Relaxed structures from a DFT study of the reaction Co(CO)3(NO)* → Co(CO)2(NO)* + CO* on Si-terminated CoSi2(111) precovered with 3.6 CO per nm²

They can include metastable forms and reference structures, such as a clean host or a free molecule. Learned potentials proposed many of the starting structures, and made any amorphous part.

A slab (C4Co36O4Si72), relaxed in rev-vdW-DF2 with the first 54 atoms held:
116
Lattice="11.3475 0 0 -5.6737 9.8272 0 0 0 27.5" pbc="T T F"
Si 0 2.184 6
Si 3.783 2.184 6
Si 7.565 2.184 6
Si -1.891 5.46 6
Si 1.891 5.46 6
Si 5.674 5.46 6
Si -3.782 8.735 6
Si 0 8.735 6
Si 3.783 8.735 6
Co 1.891 1.092 6.772
Co 5.674 1.092 6.772
Co 9.456 1.092 6.772
Co 0 4.368 6.772
Co 3.783 4.368 6.772
Co 7.565 4.368 6.772
Co -1.891 7.643 6.772
Co 1.891 7.643 6.772
Co 5.674 7.643 6.772
Si 0 0 7.544
Si 3.783 0 7.544
Si 7.565 0 7.544
Si -1.891 3.276 7.544
Si 1.891 3.276 7.544
Si 5.674 3.276 7.544
Si -3.783 6.552 7.544
Si 0 6.552 7.544
Si 3.783 6.552 7.544
Si 1.891 1.092 9.088
Si 5.674 1.092 9.088
Si 9.456 1.092 9.088
Si 0 4.368 9.088
Si 3.783 4.368 9.088
Si 7.565 4.368 9.088
Si -1.891 7.643 9.088
Si 1.891 7.643 9.088
Si 5.674 7.643 9.088
Co 0 0 9.861
Co 3.783 0 9.861
Co 7.565 0 9.861
Co -1.891 3.276 9.861
Co 1.891 3.276 9.861
Co 5.674 3.276 9.861
Co -3.783 6.552 9.861
Co 0 6.552 9.861
Co 3.783 6.552 9.861
Si 0 2.184 10.633
Si 3.783 2.184 10.633
Si 7.565 2.184 10.633
Si -1.891 5.46 10.633
Si 1.891 5.46 10.633
Si 5.674 5.46 10.633
Si -3.782 8.735 10.633
Si 0 8.735 10.633
Si 3.783 8.735 10.633
Si 3.786 -0.001 12.167
Si 7.556 0.029 12.162
Si -1.887 3.27 12.161
Si 1.864 3.293 12.177
Si 5.661 3.263 12.177
Si -0.026 6.549 12.167
Si -3.795 6.576 12.167
Si 3.788 6.567 12.176
Si 5.641 9.826 12.162
Co 3.752 2.179 12.949
Co -1.921 5.456 12.947
Co 1.88 5.488 12.948
Co 5.682 5.455 12.948
Co 0.008 8.733 12.946
Co -3.796 8.764 12.946
Co -0.012 2.166 12.996
Co 7.574 2.202 12.999
Co 3.749 8.755 12.998
Si 1.878 1.098 13.722
Si 5.659 1.098 13.691
Si -0.015 4.379 13.691
Si 3.77 4.376 13.686
Si 7.553 4.378 13.721
Si 5.663 7.649 13.691
Si -1.905 7.652 13.681
Si 1.873 7.653 13.723
Si 9.442 1.101 13.751
Si 3.714 2.173 15.231
Si 5.696 5.446 15.23
Si -1.958 5.478 15.219
Si 1.87 5.526 15.23
Si -0.006 8.71 15.218
Si -3.78 8.786 15.218
Si 0.002 2.169 15.279
Si 7.555 2.234 15.281
Si 3.721 8.741 15.279
Co 5.644 1.105 16.004
Co -0.021 4.387 16.002
Co 3.76 4.383 15.999
Co -1.915 7.659 16.008
Co 5.653 7.653 16.002
Co 1.864 1.111 16.358
Co 9.432 1.106 16.378
Co 7.54 4.379 16.36
Co 1.87 7.657 16.356
Si 7.443 0.058 16.635
Si 5.552 3.241 16.645
Si -1.825 3.353 16.638
Si 1.877 3.402 16.642
Si 3.851 6.503 16.648
Si 5.662 9.732 16.636
Si -0.113 6.518 16.651
Si -3.802 6.667 16.651
Si -1.831 9.789 16.654
C 9.439 1.095 18.126
C 1.884 1.171 18.102
C 7.499 4.391 18.105
C 1.881 7.621 18.101
O 9.445 1.088 19.288
O 1.886 1.203 19.264
O 7.485 4.395 19.266
O 1.884 7.61 19.263
